{"compound": "YRuIn5", "space_group": "P4/mmm", "method": "r2SCAN", "optical reflectivity R at 450 nm [%]": 57, "optical reflectivity R at 550 nm [%]": 53, "optical reflectivity R at 633 nm [%]": 50, "optical reflectivity R at 650 nm [%]": 50}
{"compound": "Pd8Si2S", "space_group": "C2/m", "method": "r2SCAN", "optical reflectivity R at 450 nm [%]": 49, "optical reflectivity R at 550 nm [%]": 52, "optical reflectivity R at 633 nm [%]": 55, "optical reflectivity R at 650 nm [%]": 55}
{"compound": "Ag2Zn5Ga4", "space_group": "C2/m", "method": "r2SCAN", "optical reflectivity R at 450 nm [%]": 81, "optical reflectivity R at 550 nm [%]": 79, "optical reflectivity R at 633 nm [%]": 80, "optical reflectivity R at 650 nm [%]": 80}
{"compound": "Ca2YAg", "space_group": "P4mm", "method": "r2SCAN", "optical reflectivity R at 450 nm [%]": 52, "optical reflectivity R at 550 nm [%]": 58, "optical reflectivity R at 633 nm [%]": 68, "optical reflectivity R at 650 nm [%]": 69}